DFT results

## amorphous SiO2 with 4.1 OH per nm², (cyclopentadienyl)tris(dimethylamido)hafnium adsorbed on a full inhibitor layer of pivalic acid (bound by tBuCOOH + OH* → C5H9O2* + H2O; 2.8 per nm²), 1.45 nm² cell
transition-state theory on HSE06-D3(BJ)//r²SCAN+rVV10 results
remark: not checked against measurements; one patch of a glass that a learned potential made; the slab has a lower form; with estimated vibrations
Arrhenius activation energy for molecular desorption (250 °C): 0.83 eV
log10 of the molecular desorption rate constant in s⁻¹ at 150 °C: 9.2
log10 of the molecular desorption rate constant in s⁻¹ at 250 °C: 11.1
log10 of the molecular desorption rate constant in s⁻¹ at 350 °C: 12.4